First-principles data

According to DFT (PBEsol), a neutral W-on-Al antisite (next to 8 Al, 2 Mo and 2 W) in Ti2WMoAl12 (space group I4/mmm) (32-atom cell) has a density of states N(E) averaged over approximately E_F ± 0.4 eV of 0.390 states/eV per atom.
According to DFT (PBE), a neutral lattice vacancy in Si (space group R-3m) (under +1% of biaxial strain in the (111) plane, 32-atom cell) (remark: doubtful: the moment doesn't fit the electron count, so bands are partly filled on this k-mesh) has a net magnetic moment of the simulation cell (spin only) of 0.627 μ_B and a maximum local spin moment of 0.180 μ_B.
According to DFT-LDA, a neutral oxygen self-interstitial in GeSi3O8 (space group Cmmm) (24-atom cell, from the pure elements) (remark: doubtful: it includes the strain energy of another functional's geometry) has a formation energy E_f of 3.9 eV.
At the DFT (PBE) level, Ge2As2Te5 (space group P-3m1) shows a computed width of the largest electronic gap close to E_F of 0.343 eV and a computed energy gap between occupied and unoccupied states of 0.343 eV.